Calculated properties

A-La<sub>2</sub>O<sub>3</sub>, oxygen self-interstitial (O<sub>i</sub>), charge -1, spin 1/2, about C2h symmetry, nucleus: La with 8 O at 2.35 to 2.85 Å, 2.65 Å from the atom with the most spin, mean of 4 alike
functional: HSE06
remark: this charge is never the stable one; the isotropic part lacks core polarization
isotropic hyperfine constant a<sub>iso</sub> of ¹³⁹La: -13.5 MHz
lanthanum-139 axial hyperfine parameter b (with A∥ = a + 2b): 1.74 MHz

N on O's site in amorphous InGaZnO4 (cooled at 3 K/ps), at an O site originally bonded to In at 2.06 Å, In at 2.09 Å, In at 2.10 Å, Fermi level at the conduction band minimum, against ½N2 and ½O2
functional: HISS
remark: a learned potential made the glass; not checked against measurements, and a related check on crystals missed; a single hole may be bound too weakly; one site in one model
defect formation energy E^f[X^q] for q = 0: 4.73 eV

bare rutile TiO2(110), ordered monolayer of the phosphonic acid C12H27O3P (R-PO(OH)2 → RPO3H* + H*, R = dodecyl, H* on a surface anion)
functional: rev-vdW-DF2
remark: not checked against measurements; sensitive to the slab's thickness; a small difference, which magnifies errors; at one density or more, not every molecule is bonded to the surface; at one density or more, protons moved, so the layer isn't quite the equation's product
ΔE per added molecule (3.49 → 5.23 molecules/nm², ΔE < 0 favorable): -1.8 eV

gaseous AlMeI2⁺, doublet, cation of: diiodo(methyl)aluminium
functional: ωB97X-D3(BJ)
zero point energy (ZPE): 1.028 eV
highest normal-mode frequency (harmonic): 3163 cm-1

Si-C bond breaking by HF<sub>2</sub>⁻ in the water-solvated Si(CH<sub>3</sub>)<sub>2</sub>(OH)-CH<sub>3</sub> cluster model of a low-permittivity organosilicate, 1 M etchant, +3 explicit H2O, direct reaction, no adduct formed
functional: ωB97M-V/C-PCM//B3LYP-D4
remark: this method missed its lab check
Gibbs free energy of association of the separated reactants into the reactant complex at 25 °C: 24.3 kJ/mol
Gibbs energy of the transition state relative to the separated reactants (Si-F forms, Si-C breaks and H transfer, 25 °C): 168.7 kJ/mol
product-complex free energy at 25 °C, referenced to the free reactants: -83.1 kJ/mol

BaPtSb (P-6m2), after r2SCAN structural relaxation
functional: r2SCAN
remark: without dispersion, so weakly bound layers or chains may lie too far apart
ρ₀λ product along a (constant mean free path approximation): 13.4 ×10⁻¹⁶ Ω m²
ρλ along the c axis at constant λ: 66.6 ×10⁻¹⁶ Ω m²
constant-mean-free-path ρλ (harmonic mean over the three principal axes): 18.2 ×10⁻¹⁶ Ω m²

isolated neutral Cu–Sr atom pair, state: lowest found, energy reference: free atoms
functional: scalar-relativistic r2SCAN
remark: not checked against measurements
potential energy of interaction with the atoms 1.2 Å apart: 45.58 eV
potential energy of interaction with the atoms 1.3 Å apart: 29.04 eV
potential energy of interaction with the atoms 1.4 Å apart: 18.49 eV
potential energy of interaction with the atoms 1.5 Å apart: 11.76 eV
potential energy of interaction with the atoms 1.6 Å apart: 7.461 eV
potential energy of interaction with the atoms 1.8 Å apart: 2.618 eV

NiAl(110) bearing 9.7 F per nm² on the terrace, etch step *NiF + *F → NiF2(g) (the Ni is an adatom, and takes F from the terrace), lateral cell area of 0.92 nm²
functional: r2SCAN+rVV10
remark: not checked against measurements; other bonds change too; the open-shell product is less sure
net reaction energy after product desorption: 3.27 eV
product desorption energy: 3.49 eV
energy to desorb the gaseous product from its lowest-energy adsorbed form found: 3.52 eV

diamond (100) surface, initially bare with (2×1) symmetric dimers, with 4.0 × 10¹⁴ H atoms/cm² adsorbed, reaction H(g) → H(surface), lateral cell area of 1.01 nm²
functional: RPBE//r2SCAN+rVV10
remark: r2SCAN+rVV10 missed its lab check on metals; r2SCAN+rVV10's magnetism here may be an artefact
cumulative average reaction energy up to this coverage, starting from zero: -4.16 eV

pristine (100) surface of TiN, reaction [C5H7O2]* + RuCp2 → C5H5* + [C5H7O2]Ru(C5H5)* (RuCp2 = bis(cyclopentadienyl)ruthenium) at a full inhibitor layer of acetylacetone (enol) (bound by Hacac → C5H7O2* + ½ H2; 3.4 per nm²), less one molecule per cell,, 1.78 nm² slab cell, gas phase at 10 Pa
functional: transition-state theory on rev-vdW-DF2//r2SCAN+rVV10
remark: not checked against measurements; from a constrained structure, not a true saddle; the final products' energy is unknown; with estimated vibrations
log10 of the net rate per site in s⁻¹ at 150 °C, for this reaction in the absence of competing ones: -55.4
log10 of the net rate per site in s⁻¹ at 250 °C, for this reaction in the absence of competing ones: -44.7
log10 of the net rate per site in s⁻¹ at 350 °C, for this reaction in the absence of competing ones: -37.5

amorphous 1:3:2 indium-gallium-zinc oxide, O atom (bonded to 1 In and 2 Ga; 2.24 Å from the defect) at an O vacancy (charge +2; the missing O was bonded to 1 In and 3 Ga; nearest metals Ga at 2.2 Å, In at 2.3 Å, Ga at 2.5 Å, Ga at 2.6 Å and Ga at 3.0 Å)
functional: r2SCAN
remark: such values missed their lab check; a learned potential made the glass
NQCC C_Q for ¹⁷O: 5.91 MHz
electric-field-gradient (EFG) asymmetry η: 0.51

contact between two silicon-terminated (111) faces of fluorite-phase NiSi<sub>2</sub> with 8 carbon atoms per square nanometer in between, bottom-to-top order, close-packed directions parallel, both leads aligned
functional: PBEsol
remark: the same calculation in r2SCAN missed its lab check; an idealized interface; a lower structure may exist
work of separation at the weakest cut: 2.15 J m⁻²

amorphous In-Ga oxide (In:Ga = 1:1), O atom (bonded to 1 In and 2 Ga at 1.83 to 2.22 Å), defect-free, quenched sample 3
functional: LAK on r2SCAN geometries
remark: such values missed their lab check; a learned potential made the glass
NQCC C_Q for ¹⁷O: 5.46 MHz

gas-phase reaction ZrCl2(OiPr)2 → ZrCl2(OiPr) + OiPr
functional: PBE0-D3(BJ)
remark: not checked against measurements
bond strength as the dissociation enthalpy at T = 298 K: 473.9 kJ/mol
ΔS of reaction at T = 298 K and p = 1 bar: 195 J/(mol K)

Co/Si-terminated CoSi<sub>2</sub>(110) with adsorbed SiCl
functional: RPBE//rev-vdW-DF2
remark: the same calculation in rev-vdW-DF2 missed its lab check
energy of formation from SiH<sub>4</sub>(g), HCl(g) and H<sub>2</sub>(g): -1.37 eV

partially I-substituted Si(100)-(2×1):H (one H per dimer atom, 3.4 H nm⁻² exchanged for I), removal of one surface atom as SiI2(g), lateral cell area of 1.18 nm²
functional: RPBE//r2SCAN+rVV10
remark: not checked against measurements; an upper bound
lowest removal energy found among the sites, with any ligands supplied by the surface: 4.77 eV

Cp(ads) → cyclo[CCHCHCHCH](ads) + H(ads) on NiSi(111) (Ni/Si termination)
functional: r2SCAN+rVV10//rev-vdW-DF2
remark: the same calculation in rev-vdW-DF2 missed its lab check
reaction barrier measured from the adsorbed reactant: 1.68 eV

a-InGaO (In:Ga = 3:1), O atom (bonded to 2 In and 2 Ga; to 1 In and 2 Ga without the defect; 2.66 Å from the defect) at an O vacancy holding two H (charge 0; as two H on metals; the missing O was bonded to 1 In and 2 Ga; nearest metals Ga at 1.9 Å, Ga at 2.0 Å, In at 2.3 Å, In at 3.2 Å and Ga at 3.2 Å)
functional: r2SCAN
remark: not checked against measurements; a learned potential made the glass; with the core hole its sign may differ
O 1s BE shift (initial state only) vs. mean O BE of the defect-free film: 0.45 eV
ΔE<sub>B</sub>(O 1s, initial state) with respect to the same site in the defect-free cell: 0.03 eV

the gas-phase ion-pair formation e⁻ + GaMe2(vinyl) → GaMe(vinyl)⁺ + CH3⁻ + e⁻
functional: r2SCAN-D4//ωB97X-D3(BJ)
remark: not checked against measurements
thermochemical threshold E<sub>th</sub>(0 K): 9.19 eV

pristine Ru(0001), tricarbonyl(2,3-dimethylbutadiene)ruthenium adsorbed on a full inhibitor layer of acetylacetone (enol) (bound by Hacac → C5H7O2* + ½ H2; 2.5 per nm²), less one molecule per cell,, lateral cell area: 1.57 nm²
functional: r2SCAN+rVV10
remark: not checked against measurements; it binds more strongly between the inhibitors; the inhibitors move aside, over an unknown barrier
molecular E<sub>ads</sub>, negative for exothermic adsorption: -1.04 eV

amorphous SiO<sub>2</sub> (densified), reaction Si-O + H2O → Si-OH + H-O of one molecule with one Si-O bond, min. found across such bonds
functional: PBE0-D3(BJ) on r2SCAN+rVV10 geometries
remark: barely checked against measurements; the glass is a bond-switching model; probably about 0.2 eV too low, to judge by coupled cluster on molecules
barrier height ΔE‡ relative to the infinitely separated molecule and glass: 0.07 eV

W (Im-3m), tin at a substitutional site (SnW)
functional: RPBE + defect scattering theory
remark: spin-orbit coupling would change it
dilute-limit defect resistivity per at.%: 8.71 μΩ cm per at.%

tetragonal PbTiO<sub>3</sub>(001) film (space group P4mm) between two short-circuited RuO<sub>2</sub>-terminated SrRuO<sub>3</sub>(001) electrodes, ferroelectric thickness 17 cation layers, PbO terminal planes, cubic perovskite SrRuO<sub>3</sub> contacts strained to match the film, ideally abrupt interfaces, one domain
functional: PBEsol on r2SCAN+rVV10 geometries
remark: not checked against measurements; a band edge is near the Fermi level in r2SCAN+rVV10, so carriers may spill into the film
out-of-plane electric field E<sub>film</sub> (negative if opposed to the polarization P): -3.6 MV/cm

OH-terminated amorphous Ta<sub>2</sub>O<sub>5</sub> (4.7 OH nm⁻²), reaction O-H* + Hf(NMe2)4 → O-Hf(NMe2)3* + HNMe2 (Hf(NMe2)4 = tetrakis(dimethylamido)hafnium) at a full inhibitor layer of trimethoxy(propyl)silane (bound by Si(nPr)(OMe)3 + H* → SiC5H13O2* + CH4O; 1.6 per nm²), less one molecule per cell,, 1.27 nm² slab cell, gas phase at 10 Pa
functional: transition-state theory on r2SCAN+rVV10
remark: not checked against measurements; one patch of a glass that a learned potential made; the slab has a lower form; with estimated vibrations
Arrhenius activation energy for desorption of the gaseous product at 250 °C: 0.70 eV
log10 A (s⁻¹) for desorption of the gaseous product at 250 °C: 18.3
lg(k<sub>des</sub>/s⁻¹) for gaseous product desorption, T = 250 °C: 11.5

gas-phase reaction Hf(OMe)4 + HF → HfF(OMe)3 + MeOH
functional: r2SCAN-D4//PBE0-D3(BJ)
remark: not checked against measurements; the saddle lies below the separated products; the reactants first form a complex; the barrier from the reactants' complex may be much higher
enthalpy of activation, ΔH‡, at T = 298 K for a single step, with separated reactants as the zero of enthalpy: -52.0 kJ/mol

amorphous 4:1:1 indium-gallium-zinc oxide, Ga atom (with a share of the trapped electrons; neighbours O at 1.88, 1.89 and 1.98 Å; nearest metal In at 2.66 Å; 1.42 Å from the defect) at an O vacancy (charge 0; the missing O was bonded to 1 In and 2 Ga; nearest metals Ga at 1.4 Å, In at 1.9 Å, Ga at 2.0 Å, In at 3.5 Å and In at 3.6 Å)
functional: LAK ΔSCF on r2SCAN geometries
remark: not checked against measurements; a learned potential made the glass
gallium 2p core-level binding energy minus its mean value in the film without defects: -0.41 eV

amorphous 10:1:1 indium-gallium-zinc oxide, In atom (bonded to 6 O; 3.63 Å from the defect) at an O vacancy (charge 0; the missing O was bonded to 3 In; nearest metals In at 1.8 Å, In at 2.3 Å, In at 2.3 Å, In at 3.1 Å and In at 3.6 Å)
functional: HSE06 on r2SCAN geometries
remark: such values missed their lab check, which had only other elements; a learned potential made the glass; it may ionize in a larger cell
C_Q(¹¹⁵In): -239 MHz

Al(N(CH3)2)2(EtCp) adsorbed on Al-terminated RuAl(100)
functional: optB88-vdW//rev-vdW-DF2
remark: the same calculation in rev-vdW-DF2 missed its lab check
ΔE<sub>ads</sub> (negative for stable adsorption): -3.36 eV
formation energy referenced to solid Al and gas-phase CH<sub>4</sub>, NH<sub>3</sub> and H<sub>2</sub>: 6.63 eV

CH<sub>3</sub>C(O)CHCCH on (010)-oriented ScSi with a mixed Sc/Si terminating layer (crystal axes chosen so that c < a < b)
functional: rev-vdW-DF2
remark: the program warned about an electronic state
Bader net charge Q<sub>ads</sub>: -2.23 e
work function shift on adsorption at 1 adsorbate per 1.16 nm²: 0.27 eV
highest harmonic wavenumber of the adsorbate: 3032 cm-1

OH-terminated amorphous Al<sub>2</sub>O<sub>3</sub> (7.2 OH nm⁻²), reaction [C4H4N]* + MoCl5 → Cl* + [C4H4N]MoCl4 at a full inhibitor layer of pyrrole (bound by pyrrole + OH* → C4H4N* + H2O; 2.7 per nm²), lateral cell area: 1.11 nm²
functional: optB88-vdW//r2SCAN+rVV10
remark: not checked against measurements; from a constrained structure, not a true saddle; one patch of a glass that a learned potential made; the slab has a lower form
transition-state energy referenced to the reactants at infinite separation: 0.21 eV
E<sub>a</sub> from the adsorbed state: 1.75 eV

Os<sub>2</sub>Al<sub>3</sub> (I4/mmm), osmium monovacancy (VOs)
functional: RPBE
remark: the same calculation in r2SCAN missed its lab check on diffusion in compounds; uses lower magnetic states in which it wasn't relaxed
effective E<sub>f</sub> of the defect in stoichiometric material at 300 °C: 1.66 eV

CH2OH adsorbed on Ru/Si-terminated CsCl-type RuSi(110)
functional: rev-vdW-DF2
shortest C–Ru bond length between adsorbate and surface: 2.16 Å
shortest O–Ru bond length between adsorbate and surface: 2.29 Å
d_C–H of the adsorbed species: 1.10 Å
d_C–O of the adsorbed species: 1.49 Å
d_O–H of the adsorbed species: 0.98 Å